Formula  System  Functional  Remark  Result
Ti(N(CH3)2)Cl2* → TiCl2* + N(CH3)2* on the N/Ti-terminated TiN(100) surface  -  optB88-vdW//rev-vdW-DF2  this method puts whole depositions too far uphill  reaction energy at infinite separation of the adsorbed species 0.94 eV
loss of one O atom from adsorbed CF3C(O)O to the Rh(211) surface, leaving CF3CO* and O*  -  optB88-vdW//rev-vdW-DF2  not checked against measurements  reaction energy at infinite separation of the adsorbed species 0.27 eV
otherwise H-terminated Si(001)-(2×1)  reaction GeH2* → Ge* + H2(g) (elimination from an adsorbed fragment; the group's H leaves with one of its own H atoms) bridging the two atoms of one dimer (Si and Si), 2.36 nm² cell  HSE06-D3(BJ)//r2SCAN+rVV10  not checked against measurements  reaction energy with products at infinite separation 1.01 eV
decomposition of surface-bound SiCl3CH3 to CH3* and SiCl3* on Ru/Si-terminated CsCl-type RuSi (110)  -  RPBE//rev-vdW-DF2  not checked against measurements  reaction energy at infinite separation of the adsorbed species -0.16 eV
clean W(110)  reaction Mo(MeCp)(CO)2(NO) → O* + C8H7MoNO2* (Mo(MeCp)(CO)2(NO) = dicarbonyl(methylcyclopentadienyl)(nitrosyl)molybdenum) at a full inhibitor layer of acetylacetone (enol) (bound by Hacac → C5H7O2* + ½ H2; 2.7 per nm²), 1.48 nm² cell  optB88-vdW//r2SCAN+rVV10  not checked against measurements; a spectator ligand has slipped on or left its metal  ΔEr for forming the adsorbed products from the non-interacting reactants -1.33 eV
elementary step Ta(NH3)F3* → Ta(NH2)(HF)F2* on the N termination of ε-TaN(10-11)  -  optB88-vdW//rev-vdW-DF2  this method puts whole depositions too far uphill  reaction energy at infinite separation of the adsorbed species 1.25 eV
amorphous TiO2 with 4.1 OH per nm²  reaction C4H10O3P* + H2O → BuPO3H2 + OH* at a full inhibitor layer of butylphosphonic acid (bound by BuPO3H2 + OH* → PC4H10O3* + H2O; 3.4 per nm²), 1.46 nm² cell  rev-vdW-DF2//r2SCAN+rVV10  r2SCAN+rVV10 missed its lab check on layers' densities and losses; one patch of a glass that a learned potential made  ΔEr for forming the adsorbed products from the non-interacting reactants 1.15 eV; reaction energy to the fully separated products, referenced to the separated reactants 1.46 eV; energy required to desorb the gaseous product 0.31 eV
splitting of surface-bound MoOCl2 into surface-bound MoCl2 and one oxygen adatom on the (001) face of beta-Mo2N terminated by molybdenum and nitrogen  -  r2SCAN+rVV10//rev-vdW-DF2  this method puts whole depositions too far uphill  reaction energy at infinite separation of the adsorbed species 0.46 eV
amorphous SiO2 with 4.1 OH/nm²  reaction O-H* + SiH3(nBu) → O-SiH2(nBu)* + H2 (SiH3(nBu) = butylsilane), 1.45 nm² cell  HSE06-D3(BJ)//r2SCAN+rVV10  not checked against measurements; one patch of a glass that a learned potential made; the slab has a lower form  ΔEr for forming the adsorbed products from the non-interacting reactants -1.40 eV; reaction energy to the fully separated products, referenced to the separated reactants -1.35 eV; energy required to desorb the gaseous product 0.05 eV
CH3O transfer from adsorbed Al(CH3CH(CH2)CH3)(CH3O) to the Al-terminated Al3Ta(110) surface leaving adsorbed Al(CH3CH(CH2)CH3)  -  rev-vdW-DF2  this method puts whole depositions too far uphill  reaction energy at infinite separation of the adsorbed species 0.61 eV
SiH4* → SiH3* + H* on Si-terminated C54-TiSi2(111) with preadsorbed CH3CH(CH3)O at 4.4 nm⁻²  1.36 nm² cell  optB88-vdW//rev-vdW-DF2  not checked against measurements; the surface itself rearranges; the layer rearranges into a lower form than its reference; an adsorbed state may be short-lived; it may split as it lands; the layer has a lower arrangement that the search missed; the search may have missed a lower arrangement of the layer  reaction energy at infinite separation of the adsorbed species 0.19 eV
the reaction CH3C(CH2)C(C)CH2* → CH2C(C)C(CH2)CH2* + H* on Ru(10-15)  -  RPBE//rev-vdW-DF2  not checked against measurements  reaction energy at infinite separation of the adsorbed species 0.09 eV
CH3C(CH2)NC(CH3)NC(CH2)CH2* -> CH2C(CH2)NC(CH3)NC(CH2)CH2* + H* on δ-Ni2Si(100) with Ni termination, in the b < a < c setting  -  optB88-vdW//rev-vdW-DF2  not checked against measurements  reaction energy at infinite separation of the adsorbed species 0.35 eV
amorphous Al2O3 with 7.2 OH/nm²  reaction [C4H10O3Si]H* + MoO2Cl2 → [C4H10O3Si]MoO2Cl* + HCl at a full inhibitor layer of butyltrihydroxysilane (bound by Si(nBu)(OH)3 + OH* → SiC4H11O3* + H2O; 3.6 per nm²), less one molecule per cell,, 1.11 nm² cell  optB88-vdW//r2SCAN+rVV10  not checked against measurements; one patch of a glass that a learned potential made; the reference layer relaxed to a lower form; the slab has a lower form  ΔEr for forming the adsorbed products from the non-interacting reactants -0.41 eV
H-passivated Si(001)-(2×1) with one Sn atom immediately below the reaction site  reaction H* + H* → H2(g) (recombinative desorption) at the two atoms of one dimer (Si-H and Si-H), 2.36 nm² cell  r2SCAN+rVV10  not checked against measurements  reaction energy with products at infinite separation 2.15 eV; surface reaction energy excluding product desorption 2.10 eV; energy of desorption of the gaseous product 0.05 eV
the reaction Mo(CH2CHCH2)Cp(CO)2* + H* → Mo(CH2CHCH2)(CO)2* + CpH* on Mo(110)  -  r2SCAN+rVV10//rev-vdW-DF2  this method puts whole depositions too far uphill  reaction energy at infinite separation of the adsorbed species 0.07 eV